DFT results

Within RPBE//rev-vdW-DF2, MeC(NMe)2* + CH3OH* → MeC(NMe)(NHMe)* + CH3O* on Ni(111) (HMe-amd: N,N'-dimethylacetamidine, Me-amd: N,N'-dimethylacetamidinate) is found to have an activation barrier with respect to the separately adsorbed reactants of 0.66 eV.
the reaction of adsorbed AlH3F with adsorbed RuOF3 to form adsorbed RuHOF3 and AlH2F on Ru(0001) was studied in optB88-vdW//rev-vdW-DF2 (remark: the same calculation in rev-vdW-DF2 missed its lab check; the path may rise further; only an estimate, as no saddle converged), where its activation barrier with respect to the separately adsorbed reactants equals 0.96 eV.
Within RPBE//rev-vdW-DF2, *TiBr4 + *SiCl3 → *TiBr3 + *SiBrCl3 on Si-terminated C54-type TiSi2(111) (remark: close to its periodic image, so may depend on the cell's size; further bonds break past the saddle) is found to have an activation barrier with respect to the separately adsorbed reactants of 1.78 eV.
Within optB88-vdW//rev-vdW-DF2, the reaction Al(C2H5)3Cl* + Ti(CH3)Cl2* → Al(C2H5)2Cl* + Ti(C2H5)(CH3)Cl2* on the Al-terminated Al3Ti(110) surface (remark: the same calculation in rev-vdW-DF2 missed its lab check; the saddle is only one stage's, and another may be higher; the barrier may be too low, as DFT didn't follow the whole path; DFT didn't follow the whole path) is found to have an activation barrier with respect to the separately adsorbed reactants of 0.46 eV.
Within rev-vdW-DF2, the reaction TiBr4* + H* → TiBr3* + HBr* on Al-terminated γ-TiAl(110) (remark: this method missed its lab check; only an estimate, as no saddle converged) is found to have an activation barrier with respect to the separately adsorbed reactants of 2.02 eV.
Within rev-vdW-DF2, the CoCl2 + H → CoCl + HCl reaction with all species adsorbed on Co/Si-terminated CoSi2(110) (remark: this method missed its lab check) is found to have an activation barrier with respect to the separately adsorbed reactants of 1.70 eV.
the Si2H6* + F* → SiH3SiH2* + HF* step on the (111) surface of Mo was studied in RPBE//rev-vdW-DF2 (remark: the path may rise further; only an estimate, as no saddle converged; further bonds break past the saddle), where its activation barrier with respect to the separately adsorbed reactants equals 0.24 eV.
the reaction H2O* + O* → 2 OH* on Ni/Si-terminated NiSi(010) (axes b < a < c) was studied in r2SCAN+rVV10//rev-vdW-DF2 (remark: the same calculation in rev-vdW-DF2 missed its lab check), where its activation barrier with respect to the separately adsorbed reactants equals 0.21 eV.
the CHCHCHCHCO* + O* → CCHCHCHCO* + OH* step on the (111) surface of Rh was studied in r2SCAN+rVV10//rev-vdW-DF2 (remark: the same calculation in rev-vdW-DF2 missed its lab check; the slab's lower magnetic state isn't used), where its activation barrier with respect to the separately adsorbed reactants equals 1.60 eV.
Within RPBE//rev-vdW-DF2, the reaction MoO2Cl2* + SiH3* → MoO2Cl* + SiH3Cl* on Si-terminated hexagonal MoSi2(10-11) (remark: further bonds break past the saddle) is found to have an activation barrier with respect to the separately adsorbed reactants of 1.20 eV.
Within r2SCAN+rVV10//rev-vdW-DF2, the reaction NbCl5* + SiI3* → NbCl4* + SiClI3* on the Si-terminated NbSi2(10-12) surface (remark: the same calculation in rev-vdW-DF2 missed its lab check; a lower path, on which other bonds change too, may exist; further bonds break past the saddle) is found to have an activation barrier with respect to the separately adsorbed reactants of 1.15 eV.
Within rev-vdW-DF2, SiH4(a) + Cl(a) → SiH3(a) + HCl(a) on Mo3Si(110) (Si-terminated) (remark: this method missed its lab check) is found to have an activation barrier with respect to the separately adsorbed reactants of 1.37 eV.